{"compound": "C3Ta2Zr(001) surface", "space_group": "I4/mmm, #139", "system": "film thickness 20.3 Å", "method": "DFT-PBEsol", "work function [eV]": 3.8}
{"compound": "K2AlF6", "system": "(10-10) film, about 10 Å thick (on the ordered crystal's own axes)", "method": "TM", "work function [eV]": 7.4}
{"compound": "CoGa2Al6", "space_group": "Immm", "system": "(001) surface, 18.7 Å film", "method": "r2SCAN+rVV10", "work function [eV]": 4.6}
{"compound": "CuInSn(100) surface", "space_group": "P4/nmm, #129", "system": "film thickness 4.5 Å", "method": "DFT-r2SCAN", "work function [eV]": 4.2}
{"compound": "PdPt4Ti5(110) surface", "space_group": "P4/mmm, #123", "system": "film thickness 7.9 Å", "method": "r2SCAN+D3(BJ)-ATM+SOC", "work function [eV]": 4.1}
{"compound": "Pt2Ta(010) surface", "space_group": "Immm, #71", "system": "film thickness 9.8 Å", "method": "DFT-HSE06", "work function [eV]": 4.7}
{"compound": "CuSn2", "space_group": "Pnma", "system": "(100) surface, 5.3 Å film", "method": "DFT-HSE06", "remark": "doubtful", "work function [eV]": 4.2}
{"compound": "Hf3Te2", "space_group": "I4/mmm, #139", "system": "2D sheet, 1 ML", "method": "r2SCAN+rVV10", "work function [eV]": 4.1}
{"compound": "AsBaBiCu(100) surface", "space_group": "P4/nmm, #129", "system": "film thickness 8.7 Å", "method": "DFT-PBEsol", "work function [eV]": 3.7}
{"compound": "NiAs-type PdTe(11-20) surface", "system": "film thickness 8.3 Å", "method": "r2SCAN+rVV10", "work function [eV]": 4.9}
{"compound": "TiW2", "space_group": "I4/mmm", "system": "(110) surface, 11.1 Å film", "method": "HSE12s", "work function [eV]": 4.9}
{"compound": "Ta3W2Mo3", "space_group": "Immm", "system": "(010) surface, 4.5 Å film", "method": "DFT-PBEsol", "work function [eV]": 4.6}
{"compound": "SiTi2(100) surface", "space_group": "I4/mcm, #140", "system": "film thickness 12.2 Å", "method": "HSE12s", "work function [eV]": 2.8}
{"compound": "Sc6SeS5", "space_group": "C2/m", "system": "(010) surface, 11.0 Å film", "method": "r2SCAN+SOC", "work function [eV]": 2.8}
{"compound": "As2SeTe2", "system": "point defect As_Se (q = 0) in a sheet, 60-atom host supercell", "method": "DFT-r2SCAN", "work function [eV]": 5.0}
{"compound": "GaPd2Sc(10-10) surface", "space_group": "P6_3/mmc, #194", "system": "film thickness 11.1 Å", "method": "HSE12s", "work function [eV]": 3.7}
{"compound": "IrGaGe2", "space_group": "Cmcm", "system": "(110) surface, 3.6 Å film", "method": "HSEsol", "work function [eV]": 4.4}
{"compound": "HfNb4N5", "space_group": "I4/m", "system": "(100) surface, 10.5 Å film", "method": "EV93", "work function [eV]": 2.7}
{"compound": "rock-salt AsIn(110) surface", "space_group": "Fm-3m, #225", "system": "film thickness 16.0 Å", "method": "DFT-PBEsol", "work function [eV]": 4.6, "experimental value": "AsIn (F-43m): work function 4.9 eV (single crystal, (110) face, cleaved facet)"}
{"compound": "Hf5Rh4Ru", "system": "(110)-oriented film, film thickness ~9 Å", "method": "DFT-PBEsol", "work function [eV]": 4.2}
{"compound": "As2Cu4Y(100) surface", "space_group": "P4_2/mnm, #136", "system": "film thickness 11.0 Å", "method": "DFT-r2SCAN", "work function [eV]": 4.6}
{"compound": "Co5Cr", "system": "(100)-oriented film, around 7 Å thick, {110} surface in the parent cubic setting", "method": "BEEF-vdW", "remark": "doubtful", "work function [eV]": 4.8}
{"compound": "CrRh4Ti5(110) surface", "space_group": "P4/mmm, #123", "system": "film thickness 4.2 Å", "method": "DFT-PBEsol", "work function [eV]": 4.2}
{"compound": "Ba2O6SrTa(010) surface", "space_group": "C2/m, #12", "system": "film thickness 6.0 Å", "method": "DFT-HSE06", "work function [eV]": 5.2}